| Formula | Symmetry | Theory | Result |
|---|---|---|---|
| orthorhombic HfMnSi (013) | #62 | r2SCAN | surface energy 2.25 J/m2 |
| hexagonal Fe$_{6}$Si$_{2}$B | #189 | r2SCAN | largest atomic moment 2.45 μB; magnetisation 1.61 T; size of the spin polarisation at Fermi level 47 %; lead of parallel spins over the best other order 60 meV per magnetic atom |